Calculated properties

| Crystal | Space group | System | Theory | Remark | Result |
|---|---|---|---|---|---|
| hydroxylated m-HfO2(-111) with terminal and bridging OH coverages of 2.3 and 2.3 nm⁻² | - | surface Hf atom (bonded to 6 O, and to O of the adsorbate; 1.8 Å below the adsorbate-free surface's top heavy atom; one of 3 alike) beside intact adsorbed Ti(OMe)4, adsorbed at a surface density of 0.76 × 10¹⁴ per cm² | r2SCAN on r2SCAN+rVV10 geometries | a bond of the surface opens | ground-state Bader charge of Hf 2.66 e; Bader charge of Hf with the core hole (hole charge included) 2.81 e; CLS_max − CLS_min for Hf 4f7/2 over like atoms (initial state) 0.18 eV |
| TiN/o-Hf0.5Zr0.5O2/TiN stack in short circuit ((001)-oriented Pca2_1 film, Ti-terminated (111) electrodes) | - | 8 cation planes thick, ordered alloy, rock-salt TiN strained to fit the film, abrupt single-domain model, polarization counted from cubic fluorite, with Pt in place of the metal of the electrode's first plane at its top interface, polarized away from the top interface, at the interface that the polarization points toward | r2SCAN+rVV10 | not checked against measurements; an electrode reconstructed; the film became distorted at an interface; the film reconstructed here | out-of-plane separation Δz between the film's outermost cations and the electrode's terminating plane 2.67 Å; buckling of the interfacial electrode plane 0.17 Å; Bader charge per unit area of the electrode half nearer the interface 7.00 e/nm²; average Bader charge of the film's outermost O atoms -1.42 e; maximum vertical offset Δz of the film's O from its outermost cations (positive toward the electrode) 1.59 Å |
| amorphous In-Ga-O with In:Ga = 1:2 | - | O atom (bonded to 1 In and 2 Ga; 3.14 Å from the defect) at an O vacancy holding one H (charge -1; as H on metal; the missing O was bonded to 1 In and 3 Ga; nearest metals Ga at 1.4 Å, Ga at 2.0 Å, Ga at 2.3 Å, In at 3.1 Å and Ga at 3.3 Å) | HSE06 on r2SCAN geometries | such values missed their lab check; a learned potential made the glass; metals trap two of the electrons, and in HSE06 such forms are almost never as stable as charge +1 | C_Q(¹⁷O) -3.92 MHz |
| fluorinated TiO2(anatase)(101), 5.2 terminal / 5.2 bridging F per nm², with 5.2 O per nm² replaced by 2 F each | - | lateral cell area of 1.16 nm² | r2SCAN+rVV10 | a rebuilt layer, which a real surface needn't reach | ΔE_vac vs. the unmodified surface (referenced to the potential deep in the slab) 0.02 eV |
| the reaction RhCl(CO)* → RhCl* + CO* on Rh(211) precovered with 15.0 O per nm² | - | 1.07 nm² cell | harmonic transition-state theory on r2SCAN+rVV10//rev-vdW-DF2 | the same calculation in rev-vdW-DF2 missed its lab check on clean surfaces' barriers; the surface itself rearranges; the layer rearranges into a higher form than its reference, and a lower one may exist; the search may have missed a lower arrangement of the layer; the slab's lower magnetic state isn't used | log₁₀ of the forward rate constant k_f (s⁻¹) at 200 °C -10.0; log₁₀ of the forward rate constant k_f (s⁻¹) at 300 °C -5.7; log₁₀ of the forward rate constant k_f (s⁻¹) at 400 °C -2.7 |
| amorphous HfAl2O5 | - | one Kr atom, at one cell's bottleneck, in a ring of 5 Al and 5 O atoms, centred 1.17 Å from the nearest atom of the undisturbed glass, closest contact Kr to Al 2.48 Å | PBE0-D3(BJ) on r2SCAN+rVV10 geometries | not checked against measurements; a learned potential made the glass; bonds of the glass change; a lower path may be missing | permeation barrier (highest point on the lowest-barrier path through the glass, relative to the free gas) 5.92 eV; energy barrier for diffusion along the easiest path through the glass (highest point minus lowest-energy site) 4.33 eV |
| substitutional aluminum (Al_Zr) near the interface in an amorphous ZrO2-on-Al2O3 stack, both layers amorphous | - | z = 0.7 Å into a-ZrO2 (z = 0 at interface 1), bonding neighbors: 7 O | TASK | one site in one model; includes a wider rearrangement of the stack; involves a charge at which the stack's own anions bond to each other; not converged with the cell's size; the same calculation in HSE06 missed its lab check | U_eff (q = 0) -0.59 eV |
| the reaction CH3CH(CH3)OH* → CH3CH(CH2)OH* + H* on Mo(110) precovered with 8.0 Cl per nm² | - | 1.12 nm² cell | optB88-vdW//rev-vdW-DF2 | the same calculation in rev-vdW-DF2 missed its lab check on clean surfaces' barriers; the layer rearranges into a higher form than its reference, and a lower one may exist; the barrier may be too high, as the path starts above the reactants' lowest state | activation energy (E_a) relative to the adsorbed reactant state 1.77 eV |
| the reactant complex of the gas-phase protolysis Hf(CH3O)3(NH2) + NH3 → Hf(CH3O)2(NH2)2 + CH3OH | - | singlet | PBE0-D3(BJ)//ωB97X-D3(BJ) | not checked against measurements | ΔH_298 with respect to the isolated reactants -56.6 kJ/mol |
| bare TiN(100) | - | ordered monolayer of the thiol C6HF5S (R-SH → RS* + ½ H2, R = pentafluorophenyl) | rev-vdW-DF2 | this kind of calculation missed its lab check | optimal packing density among 2.8, 3.2 and 3.74 (lowest energy per molecule) 2.80 molecules/nm² |
| Si(100)-(2×1), with one H on each dimer atom | - | band of the bend of SiH bonded to three Si (mixed with the symmetric Si-C stretch of CH3 bonded to Si; 2 modes per cell) at the reacting site after the step Si-H* + SiMe3Cl → Si-SiMe3* + HCl, 1.2 nm² cell | GGA-PBEsol | not checked against measurements; the product may have lower forms; rough, from few k-points | in-plane infrared intensity I_x + I_y per cell 430 km/mol |
| reactant complex (RC) for the ligand-exchange reaction Ta(CH3)F4 + Al(CH3)3 → Ta(CH3)2F3 + Al(CH3)2F in the gas phase | - | multiplicity: singlet | r2SCAN-D4//ωB97X-D3(BJ) | not checked against measurements | ΔH_298 with respect to the isolated reactants -43.1 kJ/mol |
| reaction HI* → H* + I* on Ru(0001) precovered with 1.9 chd per nm² | - | 1.59 nm² cell, chd: 1,3-cyclohexadiene | r2SCAN+rVV10//rev-vdW-DF2 | not checked against measurements | reaction energy E_rxn, non-interacting separate adsorbates -2.41 eV |
| amorphous Al2O3 on amorphous InGaZn4O7 | - | O atom (bonded to 1 N at 1.54 Å and 2 Al at 1.77 to 1.84 Å; bonded to the added N; 5.1 Å into the amorphous Al2O3 from the interface) at an O vacancy with added N (charge +1; 5.3 Å into the amorphous Al2O3 from the interface) in a stack | PBEsol ΔSCF on HSE06 geometries | atoms' shifts narrowly missed their lab check; one small model of the interface; a final state kept from drawing electrons into an empty level | ΔBE (O 1s, same atom, with defect minus without) 2.19 eV; initial-state contribution to the O 1s core-level shift relative to the same atom without the defect 2.52 eV; final-state contribution to the O 1s core-level shift relative to the same atom without the defect -0.33 eV |
| β-Si3N4 (0001) with surface densities of 6.0 Cl and 6.0 NH per square nanometre | - | recoil ejection of SiCl from the surface, COM kick to SiCl along the outward normal, E_recoil = 33.22 eV, 3 Si-N bonds to slab, group's Si at depth 1.80 Å from topmost atom, A_cell = 1.50 nm², T = 0 K, one run | r2SCAN molecular dynamics | - | off-normal flight angle at the point of Si escape 44 deg; lateral kinetic energy of the Si atom as it clears the surface 1.01 eV; slab kinetic energy as the Si atom clears the surface 2.04 eV; maximum substrate atom displacement at the moment of Si escape 1.07 Å |
| α-quartz silica | P3221, trigonal | Zr–P defect pair (Zr_Si–P_Si), charge 0, spin 1/2, about C1 symmetry, nucleus: Si with 4 O at 1.61 to 1.63 Å, 3.02 Å from the atom with the most spin | HSE | this charge is never the stable one; the isotropic part lacks core polarization | smallest-magnitude principal value of the ²⁹Si hyperfine tensor -26.2 MHz; ²⁹Si hyperfine parameter A_2 (principal values ordered by magnitude) -26.5 MHz; largest-magnitude principal value of the ²⁹Si hyperfine tensor -35.0 MHz |
| unsupported 6-cation-layer (010) slab cleaved from ferroelectric o-ZrO2 (Pca21) | - | polar axis c, 2×1 cell, bare, 1 Sr for Zr and 1 O vacancy per 54 Å² cell, dopants in the middle layers | LDA on r2SCAN+rVV10 geometries | not checked against measurements; includes a rearrangement of a face | solution energy relative to rock-salt SrO and monoclinic ZrO2 -0.360 eV per Sr; absolute change on doping in the vacuum-level difference between the two faces 1.08 eV |
| wurtzite GaN | P63mc | Ge on Ga's site next to Li on Ga's site, net spin 1 μB at charge 0 and 0 μB at charge -1 | r²SCAN | such energies were too low in their lab check | vertical emission energy for radiative capture of an electron by the defect in charge state 0 1.44 eV; vertical optical ionization energy, hole to the valence band, initial charge state 0 0.93 eV |
| cubic NiSi2 (nickel disilicide) | Fm-3m, cubic | nitrogen trapped by the nickel vacancy, nearest neighbors of N: 3 Si | r²SCAN | - | partial charge on nitrogen from Bader analysis -2.28 e; Bader atomic volume of nitrogen 13.3 Å^3 |
| a-SiOCN (11 at.% H, Si40O40N18C10H14 supercell) | - | reaction Si-N + HBr → Si-Br + H-N of one molecule with one Si-N bond, for a single 1.69 Å bond selected for its low transition-state energy, attacked Si coordinated by 2 O and 2 N, leaving N by 1 H and 2 Si at 117° and 135° to that bond | r2SCAN+rVV10 | the glass is a bond-switching model | ZPVE contribution to the reactant-complex energy (w.r.t. the infinitely separated molecule and glass) 0.05 eV |
| amorphous In-Ga-O with In:Ga = 1:5 | - | Ga atom (bonded to 4 O; 3.71 Å from the defect) at an O vacancy holding two H (charge +2; as one H on metal and a hydroxyl; the missing O was bonded to 1 In and 2 Ga; nearest metals Ga at 1.8 Å, Ga at 1.9 Å, In at 2.3 Å, Ga at 3.1 Å and Ga at 3.3 Å) | HSE06 on r2SCAN geometries | such values missed their lab check; a learned potential made the glass | nuclear quadrupole coupling constant C_Q of ⁷¹Ga 32.9 MHz |
| parallel bilayer of MoGe2N4 sliding from AbBcBbA BcCaCcB to AbBcBbA CaAbAaC stacking | - | sites labeled bottom to top, uppercase for anions and lowercase for cations | rev-vdW-DF2 | not checked against measurements | a (fixed at the monolayer value) 3.010 Å; Δ(V_vac,top − V_vac,bottom) -213.8 mV; switchable out-of-plane polarization P_2D (half the absolute change in dipole per area) 0.947 pC/m; interlayer shear strength 518 MPa; monolayer C11^2D 443.7 N/m; monolayer C12^2D 139.4 N/m |
| clean (10-10)-oriented AlN surface | - | B atom (in B2H6; bonded to 4 H, and to Al of the surface) of reacted B2H6 (rearranged), adsorbed at a surface density of 1.08 × 10¹⁴ per cm² | PBEsol ΔSCF on r2SCAN+rVV10 geometries | its lab check passed, but had no case like this; other products may be lower | B 1s core ionization energy (relative to the vacuum level of the surface with no adsorbate, calibrated using one experimental peak) 194.54 eV |
| an α-In2Se3-type monolayer of Ga2SeTe2 (Se-Ga-Te-Ga-Te from the bottom) | - | relaxed from a polar start, fourfold metal below and sixfold above | r2SCAN+rVV10 | not checked against measurements; rough, as the gap is nearly or fully closed; the polar form is unstable; another form is lower than the polar one | thickness between the outermost atomic planes 6.76 Å; z_X,mid − (z_M1 + z_M2)/2 0.408 Å; P_2D (out of plane, positive upward) -5.17 pC/m; electrostatic potential jump across the slab, top minus bottom vacuum -0.584 V |
| BN | F-43m | C on B's site, net spin 0 μB at charge +1 and 1 μB at charge 0 | HSE | one charge is never the lowest (negative U); such energies were too low in their lab check | vertical absorption energy for exciting an electron from the defect at charge 0 to the conduction band 2.59 eV; E_em for hole capture at q = 0 (vertical, if radiative) 3.20 eV |
| gaseous ReO2F3 | - | name: trifluorodioxorhenium | binary-encounter-Bethe (BEB) theory on G0W0 levels//ωB97X-D3(BJ) | not checked against measurements | total electron impact ionisation cross-section at 15 eV 0.104 Å²; total electron impact ionisation cross-section at 20 eV 1.57 Å²; total electron impact ionisation cross-section at 30 eV 4.74 Å²; total electron impact ionisation cross-section at 50 eV 8.15 Å²; total electron impact ionisation cross-section at 70 eV 9.57 Å²; total electron impact ionisation cross-section at 100 eV 10.2 Å² |
| lone S ad-atom on W(110) | - | - | GGA-PBEsol | not checked against measurements | adatom adsorption energy E_ads (gas-phase atom as zero, negative if bound) -6.734 eV |
| the reactant complex of the gas-phase ligand exchange Ru(acac)2(CO)2 + AlCl3 → Ru(acac)Cl(CO)2 + Al(acac)Cl2 | - | singlet; acac: acetylacetonate | ωB97X-D3(BJ) | - | r_Ru–O (bond cleaved in the reaction) 2.07 Å; Ru-O Mayer bond order (bond broken by the reaction) 0.66; r_Al–Cl (bond cleaved in the reaction) 2.11 Å; Al-Cl Mayer bond order (bond broken by the reaction) 1.13; Ru–Cl distance (bond formed in the reaction) 3.79 Å; Ru-Cl Mayer bond order (bond formed by the reaction) 0.00 |
| amorphous phase of In-Ga-Zn-O with 3:1:1 cation stoichiometry | - | In atom (bonded to 5 O; 3.82 Å from the defect) at an O vacancy (charge 0; the missing O was bonded to 2 In, 1 Ga and 1 Zn; nearest metals Ga at 1.4 Å, In at 2.0 Å, In at 2.2 Å, Zn at 2.6 Å and Ga at 3.2 Å) | LAK on r2SCAN geometries | such values missed their lab check, which had only other elements; a learned potential made the glass; it may ionize in a larger cell; the sign means little, as η is near 1 | C_Q (e²qQ/h) of ¹¹⁵In 292 MHz |
| β-gallium oxide | C2/m, monoclinic | C–Be defect pair (C_O–Be_Ga), charge state 0, S = 1/2, at the Ga site coordinated by 4 O (mean bond length 1.84 Å) and the O site coordinated by 3 Ga (mean bond length 1.87 Å), approximately C1 symmetry | r2SCAN on HSE06 geometries | this charge is never the stable one | net spin magnetization summed over all Be sites 0.07 electrons; net spin magnetization summed over all C sites 0.72 electrons; net spin magnetization summed over all Ga sites 0.04 electrons; net spin magnetization summed over all O sites 0.17 electrons |
| ordered Hf0.5Zr0.5O2 | Pc, monoclinic | Mg–C defect pair (Mg_Hf–C_O), polar orthorhombic phase, Hf and Zr in alternate (001) planes, charge -1, spin 1/2, on the O site with 2 Hf and 1 Zr at a mean 2.11 Å, about C1 symmetry, nucleus: Zr with 6 O at 2.06 to 2.44 Å and 1 C at 2.31 Å, 2.31 Å from the atom with the most spin | DD-PBE0 on HSE06 geometries | the isotropic part lacks core polarization | ⁹¹Zr anisotropic hyperfine coupling constant b (A∥ = a + 2b) -4.46 MHz |
| MoP | P-6m2 | free-standing 3.02 nm thick (0001) film, 19 atomic layers, both faces Mo-terminated, with 5.5 H atoms/nm² adsorbed in an ordered layer on the top face | r²SCAN | - | adsorbate height h_H measured from the film's topmost atom 0.75 Å; closest contact distance from adsorbed hydrogen to any molybdenum atom 2.02 Å |